Nb3W5 (Im-3m, #229) was studied in AM05, where its D(E) averaged from about 0.4 eV below to about 0.4 eV above EF equals 0.490 states/eV per atom and its mixing energy relative to Nb and W in the Im-3m structure equals -57.35 meV atom⁻¹.

Within WC, bismuth at the titanium position (Bi_Ti) (site 1 of 2) in HfO8Ti2W (Pmm2, #25) (1 out of 4) (remark: doubtful: the average over energy may be far from the value at the Fermi level itself, and can even change the other way) is found to have a D(E) averaged from about 0.4 eV below to about 0.4 eV above EF of 0.191 states/eV per atom.

Within r2SCAN, a neutral niobium antisite on the ruthenium site (Nb_Ru) (next to 1 Nb, 3 Ta and 4 Ti) in NbRu4TaTi2 (R-3m, #166) (supercell size: 32 atoms) is found to have a D(E) averaged from about 0.4 eV below to about 0.4 eV above EF of 0.691 states/eV per atom.

Within PBE, N substituting for C (site 3 of 3) in WTi4C5 (R-3m) (6.67% N) is found to have a D(E) averaged from about 0.4 eV below to about 0.4 eV above EF of 0.199 states/eV per atom.

tetragonal OSn was studied in r2SCAN, where its D(E) averaged from about 0.4 eV below to about 0.4 eV above EF equals 0.035 states/eV per atom.

BaO6RuSnSr (I-4, #82) was studied in LDA, where its D(E) averaged from about 0.4 eV below to about 0.4 eV above EF equals 0.401 states/eV per atom, its spin polarization ratio near the Fermi energy equals -65.05 % and its largest on-site spin moment equals 1.013 μ_B.

Within optB88-vdW, S2Sb2SnTe2 (R-3m, #166) (remark: doubtful: the average over energy may be far from the value at the Fermi level itself, and can even change the other way) is found to have a D(E) averaged from about 0.4 eV below to about 0.4 eV above EF of 0.361 states/eV per atom.

Ga3N8V3 (P-6, #174) was studied in PBEsol (remark: doubtful), where its D(E) averaged from about 0.4 eV below to about 0.4 eV above EF equals 0.145 states/eV per atom.

Within LDA, barium at the strontium position (Ba_Sr) in MgCu2-type Al2Sr (Fd-3m, #227) (Ba doping level: 25%) is found to have a D(E) averaged from about 0.4 eV below to about 0.4 eV above EF of 0.515 states/eV per atom.

Within WC, Li4NiHg2Sn (R3m) is found to have a D(E) averaged from about 0.4 eV below to about 0.4 eV above EF of 0.357 states/eV per atom.

Within PBEsol, nickel at the copper position (Ni_Cu) (next to 8 Al and 6 Cu) in Al8Cu6IrRu (Cmmm, #65) (Ni doping level: 16.7%) is found to have a D(E) averaged from about 0.4 eV below to about 0.4 eV above EF of 0.225 states/eV per atom.

Vanadium at the tungsten position in Co4NbW (F-43m, #216) (1 out of 4) was studied in PBE, where its D(E) averaged from about 0.4 eV below to about 0.4 eV above EF equals 1.595 states/eV per atom, its spin polarization ratio near the Fermi energy equals -3.85 %, its net μ_spin per cell equals 5.081 μ_B and its largest on-site spin moment equals 0.695 μ_B.